Simulation summary

Compound; System; Functional; Result
TiOF(OH)₃²⁻ ion in water solution; distorted square-pyramidal environment, total spin 0; ωB97M-V/SMD//B3LYP-D4 with no outer waters; "IAO partial charge of Ti 1.42 e; net charge on the F ligand from IAO population analysis -0.67 e; average OH ligand charge (IAO) -0.61 e; oxo oxygen partial charge from intrinsic atomic orbital analysis -0.91 e; intrinsic atomic orbital (IAO) charge of the most positive hydrogen 0.371 e"
uncharged aqueous species [TiO(C₂H₆O₇P₂)(H₂O)₃]; "distorted octahedral, singlet, ligand bound by 2 phosphoryl O, protonated at alcohol O and phosphoryl O ×2; ligand, in any protonation state: 1-hydroxyethane-1,1-diphosphonate"; ωB97M-V/SMD//B3LYP-D4 with no outer waters; "IAO partial charge of Ti 1.39 e; intrinsic atomic orbital charge on the 1-hydroxyethane-1,1-diphosphonate ligand -1.24 e; oxo oxygen partial charge from intrinsic atomic orbital analysis -0.63 e; IAO group charge averaged over the water ligands 0.16 e; intrinsic atomic orbital (IAO) charge of the most positive hydrogen 0.450 e"
aqueous [Ti(NO2)(OH)3(H2O)]; "distorted octahedral, singlet, ligand bound by 2 O; ligand, in any protonation state: nitrite"; ωB97M-V/SMD//B3LYP-D4 with no outer waters; "IAO partial charge of Ti 1.46 e; Σq_IAO over the NO₂ ligand -0.60 e; average OH ligand charge (IAO) -0.34 e; q_IAO(H2O ligand) 0.17 e; intrinsic atomic orbital (IAO) charge of the most positive hydrogen 0.440 e"
aqueous [Ti(C9H6NO)(OH)3(H2O)]; "distorted octahedral, singlet, ligand bound by 1 phenolic O and 1 ring N; ligand, in any protonation state: 8-hydroxyquinolinate"; ωB97M-V/SMD//B3LYP-D4 with no outer waters; "IAO partial charge of Ti 1.46 e; intrinsic atomic orbital charge on the 8-hydroxyquinolinate ligand -0.38 e; average OH ligand charge (IAO) -0.40 e; q_IAO(H2O ligand) 0.13 e; intrinsic atomic orbital (IAO) charge of the most positive hydrogen 0.429 e"
aqueous [TiO(H₂O)₅]²⁺ ion; octahedral structure, 2S + 1 = 1; ωB97M-V/SMD//B3LYP-D4 with no outer waters; "IAO partial charge of Ti 1.46 e; IAO group charge averaged over the water ligands 0.22 e; oxo oxygen partial charge from intrinsic atomic orbital analysis -0.54 e; intrinsic atomic orbital (IAO) charge of the most positive hydrogen 0.457 e"
uncharged aqueous species [Ti(C₆H₄O₂)₂(H₂O)₂]; "distorted octahedral, singlet, ligand bound by 4 phenolic O; ligand, in any protonation state: catecholate"; ωB97M-V/SMD//B3LYP-D4 with no outer waters; "IAO partial charge of Ti 1.52 e; mean intrinsic atomic orbital charge per catecholate ligand -0.96 e; IAO group charge averaged over the water ligands 0.20 e; intrinsic atomic orbital (IAO) charge of the most positive hydrogen 0.447 e"
aqueous [Ti(SO₄)(H₂O)₅]²⁺ ion; "pentagonal bipyramidal, singlet, ligand bound by 2 sulfuryl O; ligand, in any protonation state: sulfate"; ωB97M-V/SMD//B3LYP-D4 with no outer waters; "IAO partial charge of Ti 1.60 e; Σq_IAO over the SO₄ ligand -1.03 e; IAO group charge averaged over the water ligands 0.29 e; intrinsic atomic orbital (IAO) charge of the most positive hydrogen 0.469 e"
aqueous [TiF4(H2O)2]⁻; octahedral, doublet; ωB97M-V/SMD//B3LYP-D4 with no outer waters; "IAO partial charge of Ti 1.44 e; mean IAO partial charge on the F ligands -0.67 e; IAO group charge averaged over the water ligands 0.11 e; intrinsic atomic orbital (IAO) charge of the most positive hydrogen 0.427 e; spin density condensed to the titanium atom 0.94"